Simulation summary

r²SCAN gives RbY3(CN2)5 (Pnna) a calculated band-gap energy of 4.06 eV.
r2SCAN+rVV10 gives Ga7Se10 (C2) a net spin moment of 0.00 μ_B/atom.
r²SCAN predicts that the (21-34) surface of CoSc3O6 (R-3) (no spin) has a γ_surf of 1.54 J m⁻².
r²SCAN predicts that TaInAl2 (I4/mmm) has a net spin moment of 0.00 μ_B/atom.
r²SCAN gives Lu3YS6 (Fdd2) a calculated density of 5.47 g/cm^3, an energy relative to competing phases of 10 meV/atom and an atomization energy per atom of 5.82 eV/atom.
r²SCAN gives the MgSc8In22TcS48(111) surface (P1) a γ_surf of 0.27 J m⁻².
r²SCAN predicts that Ca2Ge7O16 (P-4b2) (remark: no self-trapped carrier was found) has a self-trapping energy EST for electrons of 0.00 eV and a self-trapping energy of a metal- or metalloid-centered electron polaron of 0.00 eV.
r²SCAN predicts that Hg2Al2Hf9N6 (P-3m1) has a shear modulus μ of 102 GPa and a Young modulus of 258 GPa.
LDA gives ScAlO3 (R-3) a shear modulus μ of 105 GPa and a Young modulus of 273 GPa. In the lab, ScAlO3 (perovskite, Pnma) shows a shear modulus of 140 GPa (isotropic aggregate).
r²SCAN gives BaNdON (P4/nmm) a ΔEf of -2.05 eV/atom.
r²SCAN predicts that the (110) surface of Ca2ZnN2 (I4/mmm) has a VBM depth below vacuum of 3.65 eV.
r²SCAN predicts that the H interstitial in HfTi2N3 (I4/mmm) has an E_bind (single H interstitial) of -2.04 eV, a ΔV on adding one H atom of 3.3 Å3 and a change in the cell's net magnetic moment due to a single hydrogen interstitial of 0.00 μB.
r2SCAN+rVV10 predicts that the LiLu2CuSe4(010) surface (Pm) has a γ_surf of 0.82 J m⁻².
r2SCAN+rVV10 gives GdGe16PTe30 (P1) (remark: the magnetic order is undecided) a maximum on-site magnetic moment of 7.04 μB, a magnetization of 0.05 T and an energy of the lowest non-ferromagnetic order relative to the ferromagnetic state of 0.0 meV per magnetic atom.
r²SCAN predicts that Ru2TaIn (Fm-3m) has a ΔEf of -0.43 eV/atom.
r²SCAN predicts that Sc9ThN10 (Cmmm) has a cell volume per atom of 12.2 Å³ per atom.
PBEsol predicts that Hf15Ge16 (Cm) has a ΔEf of -0.66 eV/atom.
r2SCAN+rVV10 predicts that BiZn6IO8F8 (P2/m) has a B0 of 134 GPa.
PBEsol predicts that IrB (Cmcm) has a B0 of 170 GPa.
r²SCAN predicts that Sc2Ti3Si4 (Pnma) (remark: the magnetic order is undecided) has a maximum on-site magnetic moment of 0.38 μB, a magnetization of 0.09 T, an unsigned degree of spin polarisation at EF of 17 % and an energy of the lowest non-ferromagnetic order relative to the ferromagnetic state of 4 meV per magnetic atom.
r²SCAN gives the MgHf4N5(100) surface (I4/m) a work function Φ of 2.39 eV.
r2SCAN+U (on a learned potential's structures, which DFT didn't relax again where its forces were small, with any size correction from that potential's own relaxations) predicts that pyrochlore Y2Ti2O7 (ion: O, by: vacancy, directions: 3) has an oxygen vacancy migration energy for three-dimensional diffusion of 0.46 eV.
PBEsol predicts that Ba3Mg2Ir4 (Amm2) has a shear modulus μ of 23 GPa and a Young modulus of 62 GPa.
r²SCAN gives Na3SbO4 (P2/c) a calculated density of 4.36 g/cm^3, an energy relative to competing phases of -95 meV/atom and an atomization energy per atom of 3.97 eV/atom.
r²SCAN predicts that AcRu2P2 (I4/mmm) has a ΔEf of -1.12 eV/atom.
r2SCAN+rVV10 predicts that Cs2S (I4/mcm) has a ΔEf of -1.12 eV/atom. Experiment gives Cs2S (Pnma) a formation enthalpy of -360 kJ/mol (298 K).
r²SCAN predicts that Co2NiPt4Cu2 (P-3m1) has a B0 of 217 GPa.
r²SCAN predicts that CaGa (I4_1/amd) has a net spin moment of 0.00 μ_B/atom.
r²SCAN predicts that Zr13Pd10Cu3Sn13 (P1) has a cell volume per atom of 21.1 Å³ per atom.
r²SCAN predicts that the Zr2Mo2C3(001) surface (C2/m) has a work function Φ of 4.00 eV.
PBE0 gives Cs2NaYH6 (Fm-3m) a net spin moment of 0.00 μ_B/atom.
LDA predicts that Ca7Pt3 (P6_3mc) has a net spin moment of 0.00 μ_B/atom.